Calculated properties

crystal	symmetry	case	theory	result
Cd5STe4	No. 160	-	PET-OMAD-S (machine-learned potential)	E_form -0.40 eV atom⁻¹
Al4CuRu(100) surface	No. 97	film thickness 11.9 Å	r2SCAN	mean nearest-neighbour (NN) spacing 2.479 angstrom; distance between the top and bottom atomic planes of the slab 9.937 angstrom; separation of the closest pair of atoms 2.413 angstrom